compound	space group	method	calculated VBM–CBM gap [eV]
HfCl4 (hafnium(IV) chloride)	P2/c	HSE06@PBE	5.37